{"formula": "fcc Cu(111) / 3 atomic planes of hcp Ti(0001) / 7 atomic planes of N-terminated rock-salt TiN(111) / fcc Cu(111) junction", "case": "listed from the bottom up, matched at 13:9:9:13 surface cells, strained by up to 2.1%, each crystal's close-packed rows turned from the last one's by 14° then 0° then 14°, the two leads aligned", "xc": "PBEsol + Landauer transport", "remark": "the same calculation in r2SCAN missed its lab check on sharp joins of pure metals; an idealized interface", "resistance-area product [fΩ m²]": 4.14, "average probability of electron reflection [%]": 82.2, "Landauer conductance divided by cross-sectional area [×10¹⁵ S/m²]": 0.1986}
{"formula": "the L12 Al3Sc(111) / 4 atomic planes of W2N (fcc metal with ordered N in half of its octahedral holes)(001) / L12 Al3Sc(111) junction", "case": "listed from the bottom up, matched at 3:5:3 surface cells, strained by up to 3.1%, close-packed rows parallel, the two leads twinned", "xc": "r2SCAN + Landauer transport", "remark": "this method missed its lab check on sharp joins of pure metals; an idealized interface", "resistance-area product [fΩ m²]": 4.55, "average probability of electron reflection [%]": 71.1, "Landauer conductance divided by cross-sectional area [×10¹⁵ S/m²]": 0.1563}
{"formula": "bcc W(110) / Ti-terminated C49 TiSi2(010) junction", "case": "listed from the bottom up, matched at 9:5 surface cells, strained by up to 1.8%, close-packed rows parallel", "xc": "PBEsol with spin–orbit coupling + Landauer transport", "remark": "the same calculation in r2SCAN missed its lab check on sharp joins of pure metals; an idealized interface; may not be converged; a lower structure may exist", "resistance-area product [fΩ m²]": 10.5, "mean electron reflectivity seen from the lower W [%]": 90.2, "R̄ for electrons incident from the upper TiSi2 [%]": 67.3, "Landauer conductance divided by cross-sectional area [×10¹⁵ S/m²]": 0.07486}
{"formula": "asymmetric 48.2° grain boundary (5 -7 1)/(-1 -1 1) (Σ15) in CsCl-type NiAl", "xc": "r2SCAN + Landauer transport", "remark": "this method missed its lab check on pure metals' clean boundaries", "resistance-area product [fΩ m²]": 0.851, "⟨R⟩ for electrons impinging from the (5 -7 1) grain [%]": 46.0, "⟨R⟩ for electrons impinging from the (-1 -1 1) grain [%]": 48.6, "Landauer conductance divided by cross-sectional area [×10¹⁵ S/m²]": 0.5558}
{"formula": "hcp Ru(0001) / L12 Al3Li(111) junction", "case": "listed from the bottom up, matched at 4:1 surface cells, strained by up to 2.3%, close-packed rows parallel", "xc": "r2SCAN + Landauer transport", "remark": "this method missed its lab check on sharp joins of pure metals; an idealized interface", "resistance-area product [fΩ m²]": 1.41, "mean electron reflectivity seen from the lower Ru [%]": 73.2, "R̄ for electrons incident from the upper Al3Li [%]": 52.4, "Landauer conductance divided by cross-sectional area [×10¹⁵ S/m²]": 0.4470}
{"formula": "the asymmetric 61.9° grain boundary (1 -5 5)/(-7 -1 1) (Σ17) in L12 Al3Lu", "xc": "PBEsol + Landauer transport", "remark": "the same calculation in r2SCAN missed its lab check on pure metals' clean boundaries; may depend on the cell's size", "resistance-area product [fΩ m²]": 1.73, "⟨R⟩ for electrons impinging from the (1 -5 5) grain [%]": 50.9, "⟨R⟩ for electrons impinging from the (-7 -1 1) grain [%]": 51.1, "Landauer conductance divided by cross-sectional area [×10¹⁵ S/m²]": 0.2953}
{"formula": "Σ53 (6-41)[11-2] symmetric tilt grain boundary in CsCl-type RhAl", "xc": "PBEsol + Landauer transport", "remark": "the same calculation in r2SCAN missed its lab check on pure metals' clean boundaries", "resistance-area product [fΩ m²]": 3.35, "average probability of electron reflection [%]": 59.2, "Landauer conductance divided by cross-sectional area [×10¹⁵ S/m²]": 0.1770}
{"formula": "asymmetric 27.8° grain boundary (2 -8 7)/(-10 4 1) (Σ13) in CsCl-type RuAl", "xc": "PBEsol + Landauer transport", "remark": "the same calculation in r2SCAN missed its lab check on pure metals' clean boundaries; a lower structure may exist; a form of nearly equal energy has another resistance", "resistance-area product [fΩ m²]": 1.40, "⟨R⟩ for electrons impinging from the (2 -8 7) grain [%]": 65.9, "⟨R⟩ for electrons impinging from the (-10 4 1) grain [%]": 64.8, "Landauer conductance divided by cross-sectional area [×10¹⁵ S/m²]": 0.4667}
{"formula": "~5 Å melt-quenched TiN barrier between hcp Ru(0001) contacts", "case": "the lowest in energy of 3 small samples, listed from the bottom up, close-packed rows parallel", "xc": "PBEsol + Landauer transport", "remark": "the same calculation in r2SCAN missed its lab check on sharp joins of pure metals; a learned potential made the glass; the film has reacted with the leads", "resistance-area product [fΩ m²]": 2.09, "average probability of electron reflection [%]": 77.9, "Landauer conductance divided by cross-sectional area [×10¹⁵ S/m²]": 0.3724}
{"formula": "the asymmetric 44.4° grain boundary (1 -11 5)/(-1 -1 1) (Σ21) in fcc Cu", "xc": "r2SCAN + Landauer transport", "remark": "this method missed its lab check", "resistance-area product [fΩ m²]": 0.206, "⟨R⟩ for electrons impinging from the (1 -11 5) grain [%]": 20.3, "⟨R⟩ for electrons impinging from the (-1 -1 1) grain [%]": 17.5, "Landauer conductance divided by cross-sectional area [×10¹⁵ S/m²]": 0.9195}
{"formula": "W-terminated WC-type WC(0001) / bcc Mo(110) junction", "case": "listed from the bottom up, matched at 14:15 surface cells, strained by up to 1.1%, close-packed rows parallel", "xc": "r2SCAN + Landauer transport", "remark": "this method missed its lab check on sharp joins of pure metals; an idealized interface", "resistance-area product [fΩ m²]": 5.79, "mean electron reflectivity (incidence from the lower WC) [%]": 45.2, "mean electron reflection probability for incidence from the upper Mo [%]": 90.0, "Landauer conductance divided by cross-sectional area [×10¹⁵ S/m²]": 0.1168}
{"formula": "Σ37 (743)[-111] symmetric tilt grain boundary in CsCl-type IrAl", "xc": "LAK + Landauer transport", "remark": "the same calculation in r2SCAN missed its lab check on pure metals' clean boundaries; may depend on the cell's size; may not be converged", "resistance-area product [fΩ m²]": 8.37, "average probability of electron reflection [%]": 70.3, "Landauer conductance divided by cross-sectional area [×10¹⁵ S/m²]": 0.08399}
{"formula": "junction of two C54 TiSi2(001) slabs with an interlayer of 6.8 carbon atoms per nm²", "case": "listed from the bottom up, close-packed rows parallel, with a the shortest axis and c the longest", "xc": "r2SCAN + Landauer transport", "remark": "this method missed its lab check on sharp joins of pure metals; an idealized interface; a lower structure may exist", "resistance-area product [fΩ m²]": 2.90, "average probability of electron reflection [%]": 61.0, "Landauer conductance divided by cross-sectional area [×10¹⁵ S/m²]": 0.2102}
{"formula": "the L12 Al3Sc(111) / about 5 Å of melt-quenched TaN / L12 Al3Sc(111) junction", "case": "the lowest in energy of 3 small samples, listed from the bottom up, close-packed rows parallel, the two leads aligned", "xc": "PBEsol + Landauer transport", "remark": "the same calculation in r2SCAN missed its lab check on sharp joins of pure metals; a learned potential made the glass; the film has reacted with the leads", "resistance-area product [fΩ m²]": 3.51, "average probability of electron reflection [%]": 65.5, "Landauer conductance divided by cross-sectional area [×10¹⁵ S/m²]": 0.1867}
{"formula": "C-intercalated hcp Ru(10-10) / hcp Ru(10-10) junction at 6.9 C atoms per nm²", "case": "listed from the bottom up, close-packed rows parallel", "xc": "r2SCAN + Landauer transport", "remark": "this method missed its lab check on sharp joins of pure metals; an idealized interface; it has moments that may be an artifact", "resistance-area product [fΩ m²]": 0.742, "average probability of electron reflection [%]": 51.2, "Landauer conductance divided by cross-sectional area [×10¹⁵ S/m²]": 0.6900}
{"formula": "Σ33 (441)[1-10] symmetric tilt grain boundary in fcc Au", "xc": "PBEsol with spin–orbit coupling + Landauer transport", "remark": "the same calculation in r2SCAN missed its lab check", "resistance-area product [fΩ m²]": 0.212, "average probability of electron reflection [%]": 15.9, "Landauer conductance divided by cross-sectional area [×10¹⁵ S/m²]": 0.7485}